Computed values

Compound  Method  Remark  Result
Cu atom adsorbed on the surface of a freestanding 1T-SnS2 monolayer  rev-vdW-DF2  -  ground-state charge for electron chemical potential at midgap 1 e
Sc adsorbed on free-standing single-layer 2H-WS2  r2SCAN+rVV10  -  ground-state charge for electron chemical potential at midgap 1 e
selenium ad-atom on a free-standing InSe sheet one layer thick  dielectric-dependent range-separated hybrid r2SCAN  a charge is only barely stable  ground-state charge for electron chemical potential at midgap 0.00 e; upper end of the range of stable charges 1 e; most negative thermodynamically stable charge -1 e
P_S–V_S complex with both defects in the same S plane of free-standing monolayer 2H-MoS2  HSE06  -  ground-state charge for electron chemical potential at midgap -1 e; upper end of the range of stable charges 0.00 e; most negative thermodynamically stable charge -1 e
W on an outer site of N in free-standing monolayer WSi2N4  HSE06  -  ground-state charge for electron chemical potential at midgap 0.00 e; upper end of the range of stable charges 0.00 e; most negative thermodynamically stable charge -1 e
tellurium-doped penta-PdSe2 monolayer, tellurium on the selenium site, free-standing  dielectric-dependent range-separated hybrid r2SCAN  -  ground-state charge for electron chemical potential at midgap 0.00 e; unique stable charge state 0.00 e
Mn_W defect in a free-standing 2H-WSe2 monolayer  HSE06  -  ground-state charge for electron chemical potential at midgap 0.00 e; upper end of the range of stable charges 1 e; most negative thermodynamically stable charge -1 e
an adatom of Pd on free-standing monolayer PdS2 (pentagonal)  HSE06  a charge is only barely stable  ground-state charge for electron chemical potential at midgap 0.00 e; upper end of the range of stable charges 1 e; most negative thermodynamically stable charge -1 e
vanadium on W's site in free-standing monolayer WSSe (Janus 2H)  dielectric-dependent range-separated hybrid r2SCAN  -  ground-state charge for electron chemical potential at midgap -1 e; upper end of the range of stable charges 1 e; most negative thermodynamically stable charge -1 e
Mo_Se–V_Se complex with both defects in the same Se plane of free-standing monolayer 2H-MoSe2  r2SCAN+rVV10  -  ground-state charge for electron chemical potential at midgap 0.00 e
In adsorbed on free-standing single-layer 2H-MoTe2  rev-vdW-DF2  -  ground-state charge for electron chemical potential at midgap 1 e
substitutional defect B_Se in an unsupported 1T-PtSe2 sheet one monolayer thick  HSE06  -  ground-state charge for electron chemical potential at midgap -1 e; upper end of the range of stable charges 1 e; most negative thermodynamically stable charge -1 e
In_B–H_ad complex in free-standing monolayer h-BN  HSE06  -  ground-state charge for electron chemical potential at midgap 0.00 e; upper end of the range of stable charges 0.00 e; most negative thermodynamically stable charge -1 e
double Se vacancy on adjacent sites of the same plane in free-standing monolayer 1T-HfSe2  dielectric-dependent range-separated hybrid r2SCAN  a further charge may be stable  ground-state charge for electron chemical potential at midgap 2 e; upper end of the range of stable charges 2 e; most negative thermodynamically stable charge 0.00 e
N_S (inner site) in free-standing monolayer TiS3  HSE06  -  ground-state charge for electron chemical potential at midgap 0.00 e; upper end of the range of stable charges 1 e; most negative thermodynamically stable charge -1 e
adatom of Ti on free-standing puckered monolayer GeS  dielectric-dependent range-separated hybrid r2SCAN  -  ground-state charge for electron chemical potential at midgap 0.00 e; upper end of the range of stable charges 2 e; most negative thermodynamically stable charge -1 e
substitutional defect H_Se in an unsupported 1T-ZrSe2 sheet one monolayer thick  r2SCAN+rVV10  -  ground-state charge for electron chemical potential at midgap 1 e
substitutional defect As_S in an unsupported 1T-ZrS2 sheet one monolayer thick  dielectric-dependent range-separated hybrid r2SCAN  a further charge may be stable  ground-state charge for electron chemical potential at midgap -1 e; upper end of the range of stable charges 2 e; most negative thermodynamically stable charge -1 e
substitutional defect Pd_Pt in an unsupported 1T-PtS2 sheet one monolayer thick  r2SCAN+rVV10  -  ground-state charge for electron chemical potential at midgap 0.00 e